Simulation summary

DFT (PBEsol) run on a-InGaZnO4 surface at a coverage of 6.9 OH/nm², band of the rock of CH3 bonded to C (mixed with the twist of CH2 bonded to C and Zn; the higher in wavenumber of 2 such; one mode per cell) at the reacting site before the step O-H* + O-ZnEt* → (O)2Zn* + C2H6 (earlier: ZnEt2 binds at O-H and loses Et as C2H6), cell area 1.2 nm² (remark: such values missed their lab check in r2SCAN+rVV10; one small patch, and a learned potential made the glass) finished: wave number (harmonic) = 1200 cm⁻¹
transition-state theory with Eckart tunneling on ωB97M-V//ωB97X-D3(BJ) run on vapor-phase conversion of InCl3 and SiH(CH3)3 into InHCl2 and SiCl(CH3)3 by exchange of ligands (remark: not checked against measurements) finished: log10 k at 100 °C (high-pressure limit, k in cm³ molecule⁻¹ s⁻¹) = -21.4, log10 k at 200 °C (high-pressure limit, k in cm³ molecule⁻¹ s⁻¹) = -19.9, log10 k at 300 °C (high-pressure limit, k in cm³ molecule⁻¹ s⁻¹) = -19.0, log10 k at 400 °C (high-pressure limit, k in cm³ molecule⁻¹ s⁻¹) = -18.3
RPBE on rescaled rev-vdW-DF2 geometries run on subsurface interstitial N under the Ru(10-11) surface, the most weakly bound atom of an adsorbed layer of 4.5 N atoms/nm² (3 per cell), with the others left on the surface, most stable site 2.15 to 4.3 Å deep (remark: the same calculation in rev-vdW-DF2 missed its lab check on pure metals) finished: energy relative to the adsorbed state N* = 2.54 eV
r2SCAN+rVV10 run on Si(100)-(2×1), with one H on each dimer atom, band of the wag of BH2 bonded to B (mixed with the wag of H bonded to two B; torsion of BH2 bonded to B; one mode per cell) at the reacting site after the step Si-H* + B2H6 → Si-B2H5* + H2, 1.2 nm² cell (remark: the product may have lower forms) finished: weight of the assigned motion in the band = 53 %
r2SCAN meta-GGA run on monoclinic HfO2 in P21/c, S atom occupying an O lattice site neighboring a missing O atom (S_O–V_O), 3-fold Hf-coordinated O site (mean distance 2.08 Å) and 3-fold Hf-coordinated O site (mean distance 2.08 Å), total magnetic moment 0 μB for q = 0 and 1 μB for q = -1, metastable configuration for q = 0 (remark: one charge is never the lowest (negative U); such values missed their lab check) finished: Franck–Condon shift dFC in charge state 0, from the geometry of charge state -1 = 0.80 eV, HR factor, q = 0, starting at the q = -1 geometry = 25, energy of the effective phonon mode at charge 0, 1D configuration coordinate for the 0/-1 transition = 24 meV, energy of the effective phonon mode at charge -1, 1D configuration coordinate for the 0/-1 transition = 22 meV
HSE06 on r2SCAN geometries run on amorphous In-Ga-Zn oxide (In:Ga:Zn = 5:1:3), O atom (bonded to 3 In at 2.07 to 2.19 Å), defect-free, quenched sample 6 (remark: such values missed their lab check; a learned potential made the glass) finished: ¹⁷O quadrupole coupling C_Q (eQV_zz/h) = 3.75 MHz
HSE06 hybrid DFT run on β-Ga2O3 in C2/m, Hf atom occupying a Ga lattice site neighboring a Zn atom occupying a Ga lattice site (Hf_Ga–Zn_Ga), lowest-energy configuration for each charge state (remark: not checked against measurements) finished: lowest eigenvalue of the elastic dipole tensor in charge state 0 (positive for lattice expansion) = 12.2 eV, P2 (q = 0), elastic dipole tensor eigenvalue with P1 ≤ P2 ≤ P3 (positive for expansion) = 13.9 eV, maximum eigenvalue of the elastic dipole tensor Pij for q = 0 (positive = expansive) = 14.0 eV
r2SCAN meta-GGA run on amorphous oxide of In and Ga in the atomic ratio 1:2, O atom (bonded to 1 In and 2 Ga at 1.86 to 2.26 Å), pristine structure from quench run 3 (remark: such values missed their lab check; a learned potential made the glass) finished: ¹⁷O quadrupole coupling C_Q (eQV_zz/h) = 5.44 MHz, electric-field-gradient (EFG) asymmetry η = 0.18
harmonic transition-state theory on RPBE//rev-vdW-DF2 run on reaction Ni(CH2CHCH2)(Cp)* → Ni(cyclo[CCHCHCHCH])(CH2CHCH2)* + H* on Ni/Si-terminated NiSi(111) precovered with 4.3 I per nm², surface cell area 1.16 nm² (remark: the barrier may be too high, as the path starts above the reactants' lowest state; the layer rearranges into a higher form than its reference, and a lower one may exist; any barrier to entering the layer is left out; may be too fast, as any rise to the separated fragments isn't counted) finished: log10(reaction probability per collision from the gas) at 300 °C, site blocking by the layer ignored = -20.4
BEEF-vdW on rev-vdW-DF2 geometries run on uncoated TiN(100) substrate, ordered monolayer of the carboxylic acid C7H5F9O2 (R-COOH → RCOO* + ½ H2, R = 1H,1H,2H,2H-perfluorohexyl), 3.74 molecules per square nanometre, with 2 in the computational cell (remark: not checked against measurements) finished: monolayer formation energy per molecule from the uncoated substrate and the vapor (negative values favorable) = -2.49 eV, Φ_bare = 3.15 eV
rev-vdW-DF2 run on reaction ZrBr4* + Si* → ZrBr3* + SiBr* on Si-terminated ZrSi2(021) (axes c < a < b) (remark: this method puts whole depositions too far uphill) finished: reaction energy for separately adsorbed reactants and products = -0.41 eV
r2SCAN meta-GGA run on rock-salt MgO, B atom occupying a Mg lattice site neighboring a B atom occupying a Mg lattice site (B_Mg–B_Mg), charge +2, Ci symmetry, local vibrational mode: the 5th highest of 8, mostly of atoms other than the defect's B and B finished: KE(B)/KE(mode) for one of the defect's two B atoms = 0.03, E_kin(atom)/E_kin(mode) for the other of the two B atoms in the defect = 0.03